Sc2SnSiSe6 (P-1); r2SCAN+rVV10; magnetization M: 0.0 μB per atom
Hf3Te5 (P-1, no. 2); r2SCAN+rVV10; decomposition energy ΔE_d (compound minus competing phases): -2 meV per atom; electronic DOS g(E_F): 0.36 per eV per atom
Ba2ZrPoO6 (Fm-3m, no. 225), (311)-oriented surface; DFT-r2SCAN; surface energy σ: 1.0 J m-2
TiBi2 (I4/mcm, no. 140); r2SCAN+rVV10; magnetization M: 0.0 μB per atom
hP6-tungsten diboride; DFT-r2SCAN; computed band-gap energy: 0.0 eV
NaBC2O6 (I-42d); DFT-HSE06; computed direct gap E_g^dir: 6.87 eV; crystallographic density D_x: 2.12 g cm⁻³; decomposition energy ΔE_d (compound minus competing phases): 59 meV per atom
Mn2GaSb (P4/nmm, no. 129), (001)-oriented surface; DFT-r2SCAN; electron work function: 4.7 eV
Sn3MoO6 (P6_322, no. 182); r2SCAN+rVV10; largest atomic magnetic moment: 1.07 μB; saturation magnetization: 0.00 T; ferromagnetic stabilization energy relative to the lowest competing magnetic order: -15 meV per magnetic atom